{"compound": "Ba6S5F", "space_group": "C2/m", "method": "r2SCAN+rVV10", "stiffness coefficient c44 [GPa]": 32.5, "stiffness coefficient c55 [GPa]": 33.3, "stiffness coefficient c66 [GPa]": 23.8, "stiffness coefficient c15 [GPa]": -12.4, "stiffness coefficient c25 [GPa]": 11.1, "stiffness coefficient c35 [GPa]": -0.2}
{"compound": "Na₅GeP₃", "space_group": "P2₁/c", "method": "r2SCAN", "stiffness coefficient c11 [GPa]": 62.2, "stiffness coefficient c12 [GPa]": 19.2, "stiffness coefficient c13 [GPa]": 26.3, "stiffness coefficient c22 [GPa]": 49.8, "stiffness coefficient c23 [GPa]": 21.3, "stiffness coefficient c33 [GPa]": 53.5}
{"compound": "Ce₂SeF₄", "space_group": "R-3m", "method": "r2SCAN+U", "stiffness coefficient c11 [GPa]": 185, "stiffness coefficient c12 [GPa]": 96.9, "stiffness coefficient c13 [GPa]": 46.2, "stiffness coefficient c33 [GPa]": 170, "stiffness coefficient c44 [GPa]": 36.7, "stiffness coefficient c14 [GPa]": 8.5}
{"compound": "MnFeB", "space_group": "Pnma", "method": "r2SCAN", "stiffness coefficient c11 [GPa]": 384, "stiffness coefficient c12 [GPa]": 160, "stiffness coefficient c13 [GPa]": 109, "stiffness coefficient c22 [GPa]": 316, "stiffness coefficient c23 [GPa]": 153, "stiffness coefficient c33 [GPa]": 414}